Calculated properties

[DFT (PBEsol)] Fe2CrCSn (space group P4/mmm): net magnetic moment μ = 0.6 μ_B/atom
[DFT (r2SCAN)] copper(II) fluoride (space group I4/mmm) (remark: not the ground state): net magnetic moment μ = 0.0 μ_B/atom
[DFT (r2SCAN)] Ba3SrRh2O9 (space group P-3m1), at 3 GPa: net magnetic moment μ = 0.3 μ_B/atom
[HSE03] FeW3 (space group Fm-3m): net magnetic moment μ = 0.6 μ_B/atom
[HSEsol] NpGa3 (space group P4/mmm), +2.25% uniaxial strain along [110], other dimensions held (remark: not the ground state): net magnetic moment μ = 0.0 μ_B/atom
[optPBE-vdW] Ce2NiRh5B2 (space group I4/mmm): net magnetic moment μ = 0.1 μ_B/atom
[DFT (PBEsol)] Y2FeAu (space group P4/mmm) (remark: doubtful): net magnetic moment μ = 0.2 μ_B/atom
[DFT (PBEsol)] PrCuO3 (space group R-3c), +2.25% shear strain between [11-20] and [0001]: net magnetic moment μ = 0.3 μ_B/atom
[WC] PbCoS2 (space group P4/nmm): net magnetic moment μ = 0.1 μ_B/atom
[revTPSS] Mn3S2Se (space group P63mc): net magnetic moment μ = 2.5 μ_B/atom
[TM] LaCrH6 (space group R-3m): net magnetic moment μ = 0.0 μ_B/atom
[r2SCAN+D3(BJ)] Ti3VS3Se5 (space group P3m1), +3% uniaxial strain along [1-100], other dimensions held: net magnetic moment μ = 0.1 μ_B/atom
[vdW-DF-cx] Mn4Fe2GaSn (space group Pmmm): net magnetic moment μ = 1.5 μ_B/atom
[TPSS] MgNbFe2 (space group Fm-3m): net magnetic moment μ = 0.7 μ_B/atom
[hybrid DFT (HSE06)] TaFeIrNi (space group Pmmm): net magnetic moment μ = 0.5 μ_B/atom
[mBEEF] CaMgCo2Si2 (space group P-3m1): net magnetic moment μ = 0.2 μ_B/atom
[DFT (r2SCAN)] FeCo3Al2 (space group P4/mmm), -0.5% uniaxial strain along [001] (remark: doubtful): net magnetic moment μ = 0.2 μ_B/atom
[PBEsol+SOC] SrMnTeO6 (space group P312): net magnetic moment μ = 0.3 μ_B/atom
[DFT (r2SCAN)] IrNi4 (space group Immm): net magnetic moment μ = 0.7 μ_B/atom
[rev-vdW-DF2] ZrVS2Se2 (space group P-3m1), -2% biaxial strain in the (0001) plane: net magnetic moment μ = 0.1 μ_B/atom
[WC] Ni7Pd2 (space group P-31m): net magnetic moment μ = 0.6 μ_B/atom
[TM] CuMoFe2Pt4 (space group P4/mmm), +1.5% biaxial strain in the (001) plane, other dimensions held: net magnetic moment μ = 0.9 μ_B/atom
[DFT (r2SCAN)] MoZrTi2O8 (space group P422): net magnetic moment μ = 0.2 μ_B/atom
[rVV10] Cu2RhCl6 (space group R-3): net magnetic moment μ = 0.1 μ_B/atom